Calculated properties

With harmonic transition-state theory on r2SCAN+rVV10//rev-vdW-DF2, we obtain for cleavage of fluorine from surface-bound TiF4, with TiF3 and F both staying adsorbed, on Al3Ti(110) terminated by aluminum (remark: the same calculation in rev-vdW-DF2 missed its lab check on barriers; may include the slab's own magnetism) a log10 of the reverse rate constant in s⁻¹ at 300 °C, per site at unit coverages of 9.6.

Calculations on WF6 adsorbed on a full inhibitor layer of (dimethylamino)trimethylsilane (bound by SiMe3(NMe2) + H* → SiC3H9* + C2H7N; 2.8 per nm²), less one molecule per cell, on amorphous SiO2 with 4.1×10¹⁴ OH/cm² (surface cell area 1.45 nm²) with r2SCAN+rVV10 (remark: one patch of a glass that a learned potential made; the slab has a lower form) yield a shortest fluorine–hydrogen distance, from the molecule to an inhibitor of 2.37 Å, a h(W) of the precursor above the uppermost heavy atom of the unperturbed layer of 0.2 Å and a net Bader charge on the adsorbed molecule of -0.04 e.

Calculations on AlF(ads) on Rh(211) with optB88-vdW//rev-vdW-DF2 (remark: the same calculation in rev-vdW-DF2 missed its lab check) yield a chemisorption or physisorption energy (negative if bound) of -3.74 eV and an energy of formation from Al(s), HF(g) and H2(g) of -3.90 eV.

With PBEsol, we obtain for the band of the bend of OH bonded to two Hf (the 2nd highest in wavenumber of 5 such; one mode per cell) at the reacting site after the step O-H* + HfCl4 → O-HfCl3* + HCl on hydroxylated (-111) surface of monoclinic HfO2 with 2.3 terminal OH/nm² and 2.3 bridging OH/nm² (1.3 nm² surface cell) (remark: not checked against measurements; the product may have lower forms; rough, from few k-points) an in-plane IR intensity per cell (x + y) of 130 km/mol.

Calculations on the reaction MoO2Br2* + SiH3* → MoO2Br* + SiH3Br* on Si-terminated hexagonal MoSi2(10-11) with harmonic transition-state theory on RPBE//rev-vdW-DF2 yield a log10 of the forward reaction rate per site in s⁻¹ at unit coverages and 200 °C of -2.8, a log10 of the forward reaction rate per site in s⁻¹ at unit coverages and 300 °C of -0.1, a log10 of the forward reaction rate per site in s⁻¹ at unit coverages and 400 °C of 1.8 and a log10 of the reverse rate constant in s⁻¹ at 300 °C, per site at unit coverages of 0.7.

Calculations on As_O in α-aluminum oxide in R-3c (charge +1, atom: Al with 4 O at 1.73 to 2.21 Å and 1 As at 2.21 Å, 2.2 Å from the defect) with HSE06 ΔSCF on r2SCAN geometries (remark: such values missed their lab check, which had only other elements) yield an Al 2p BE shift vs. pristine crystal of -0.37 eV.

With scalar-relativistic r2SCAN, we obtain for an isolated pair of neutral Cl and Sc atoms (lowest electronic state found, spin-unrestricted) an expectation value of the S² operator with the atoms 0.15 Å apart of 0.91, an expectation value of the S² operator with the atoms 0.2 Å apart of 0.25, an expectation value of the S² operator with the atoms 0.25 Å apart of 0.00, an expectation value of the S² operator with the atoms 0.3 Å apart of 2.00, an expectation value of the S² operator with the atoms 0.35 Å apart of 0.00 and an expectation value of the S² operator with the atoms 0.4 Å apart of 0.00.

With rev-vdW-DF2//r2SCAN+rVV10, we obtain for the etch step *AlBr2 + *Br → AlBr3(g) (the Al is an adatom, and takes Br from the terrace) on Al(111) with a terrace Br coverage of 0.9 nm⁻² (1.10 nm² supercell) (remark: not checked against measurements) a ΔEr for forming the separated products of 1.14 eV, a reaction energy with the adsorbed products as the final state of -0.30 eV and an E_des of the gaseous product of 1.44 eV.

Calculations on the gas-phase reaction PH2(SMe) → PH + MeSH with ωB97M-V//PBE0-D3(BJ) (remark: not checked against measurements; the saddle lies below the separated products; the products need a change of spin) yield a ΔH‡ (298 K), one step of 224.8 kJ mol⁻¹, a Gibbs free energy of activation at 298 K and 1 bar (one step) of 223 kJ mol⁻¹, a Gibbs free energy of activation at 500 K and 1 bar (one step) of 222 kJ mol⁻¹ and a Gibbs free energy of activation at 700 K and 1 bar (one step) of 221 kJ mol⁻¹.

Calculations on the aqueous cleavage of the Si-N bond of Si(OPO(OH)2)(OH)2-NHSiH3 (a cluster model of nitride in phosphoric acid) by HF2⁻ (3 additional explicit water molecules, 1 M etchant, associative pathway, not the lowest path found) with ωB97M-V/C-PCM//B3LYP-D4 (remark: this method missed its lab check; ωB97M-V's Si-N barriers are far below those from measured etch rates) yield a ΔG‡(25 °C, largest rise from reactants or any earlier minimum) of 34.5 kJ mol⁻¹.

With RPBE//rev-vdW-DF2, we obtain for the reaction RuCp2* → Ru(cyclo[CCHCHCHCH])(Cp)* + H* on Ru(0001) precovered with 3.8 NH per nm² (1.59 nm² cell) (remark: the reactant is unbound in this method, so this means little) a barrier height from the adsorbed reactant to the transition state of 1.04 eV.

Calculations on L12 Rh3V with LAK (remark: not checked against measurements) yield a ρ₀λ product (constant mean free path approximation) of 9.41 ×10⁻¹⁶ Ω m².

With r2SCAN+rVV10//rev-vdW-DF2, we obtain for the splitting of Al(C2H5)I* into AlI* and C2H5* on the Al3Ta(110) surface with aluminum as the outermost layer (remark: the same calculation in rev-vdW-DF2 missed its lab check; the saddle has no imaginary mode on a rigid slab) a barrier height from the adsorbed reactant to the transition state of 0.90 eV.

With RPBE-D3//r2SCAN+rVV10, we obtain for N2H4 adsorbed on hydroxylated m-ZrO2(-111), 4.5 bridging OH nm⁻² (molecularly adsorbed at 0.75 per nm²) (remark: not checked against measurements) an E_slab+ads − E_slab − E_ads,free of -1.23 eV.

With HSE06 (relaxed in HSE06), we obtain for interstitial F in amorphous In-Ga-Zn oxide (In:Ga:Zn = 1:3:6) (Fermi level at the conduction band minimum, against ½F2) (remark: a learned potential made the glass; not checked against measurements) a σ(E_f) over sites, q = -1 of 0.32 eV.

With r2SCAN+rVV10, we obtain for the reaction C2H2(g) → C2H2* (addition to dangling bonds; one C atom bonds to each site) at the two atoms of the upper terrace's last dimer (bare Si and bare Si) on Si(001)-(2×1):H surface with SB steps of the rebonded type, bare only at the reaction site (4.73 nm² supercell) a shorter of the two new C-Si bond distances in the product of 1.90 Å and a newly formed C-Si bond length in the product (longer of two) of 1.90 Å.